a free-standing (112) film of 8 cation layers cut from tetragonal (P42/nmc) HfO2, indexed on a 3.6 × 3.6 × 5.2 Å cell, 1×2 cell, bare / r²SCAN+rVV10 (remark: this method missed its lab check; it may have no barrier to the lower form; only metastable) / change from the bulk in the spacing between cation layers 1 and 2 (counted from the surface, mean of both faces): -12.7 % / change from the bulk in the spacing between cation layers 2 and 3 (counted from the surface, mean of both faces): 6.3 % / change from the bulk in the spacing between cation layers 3 and 4 (counted from the surface, mean of both faces): -3.5 % / change from the bulk in the spacing between cation layers 4 and 5 (counted from the surface, mean of both faces): 4.8 %
a free-standing (001) film of 6 cation layers cut from monoclinic (P21/c) Hf0.5Zr0.5O2, Hf and Zr in alternate planes, with 2 × (O replaced by NH) on each face per 27 Å² cell / r²SCAN+rVV10 (remark: not checked against measurements; sensitive to the arrangement of H) / change from the bulk in the spacing between cation layers 1 and 2 (counted from the face with the higher vacuum level): -2.0 % / change from the bulk in the spacing between cation layers 2 and 3 (counted from the face with the higher vacuum level): 1.3 % / change from the bulk in the spacing between cation layers 3 and 4 (counted from the face with the higher vacuum level): 1.1 % / change from the bulk in the spacing between cation layers 4 and 5 (counted from the face with the higher vacuum level): 1.0 % / change from the bulk in the spacing between cation layers 5 and 6 (counted from the face with the higher vacuum level): -2.4 %
t-ZrO2 (001) slab in vacuum (P42/nmc, 8 cation layers), indexed with a = 3.6 Å, b = 3.6 Å, c = 5.2 Å, coverage of 2 H2O per 26 Å² on each surface / r²SCAN+rVV10 (remark: not checked against measurements; it may have no barrier to the lower form; only metastable) / change from the bulk in the spacing between cation layers 1 and 2 (counted from the surface, mean of both faces): -1.2 % / change from the bulk in the spacing between cation layers 2 and 3 (counted from the surface, mean of both faces): -0.9 % / change from the bulk in the spacing between cation layers 3 and 4 (counted from the surface, mean of both faces): -0.5 % / change from the bulk in the spacing between cation layers 4 and 5 (counted from the surface, mean of both faces): -0.3 %